First-principles data

DFT-r2SCAN gives CaYSi2 (space group Pmmn) (rich: Si) an E_surf (lowest-energy face and termination, Si-rich limit) of 0.56 J/m^2 and a work function Φ of the most stable surface in its lowest-energy termination (Si-rich limit) of 2.01 eV.